Q: What does r2SCAN+rVV10 give for dicobalt hexacarbonyl tert-butylacetylene adsorbed on amorphous HfO2 with 6.7 OH per nm² (0.42 intact molecules per nm²) (remark: one small patch, and a learned potential made the glass)?
A: The shortest bond length between an O atom of the adsorbate and an Hf atom of the surface is 2.71 Å, the shortest H···O hydrogen-bond distance (surface O-H donor) is 2.16 Å, the largest Co-C bond length change upon adsorption is -0.014 Å and the largest change in Co-Co bond length on adsorption is 0.012 Å.